Computed values

| formula | symmetry | functional | compression modulus [GPa] |
|---|---|---|---|
| Zr3Mn2Zn | P4/mmm | PBEsol | 141 |